Calculated properties

We ran DFT-HSE06 on delafossite CuInO2 (shear strain of +1.2% between the [0001] and [1-100] directions) and found that its lowest zone-center optical phonon frequency (negative if imaginary) is 125.6 cm-1. When Ag2HgGeTe4 (I-4) is calculated with DFT-r2SCAN, the lowest zone-center optical phonon frequency (negative if imaginary) is 20.18 cm-1.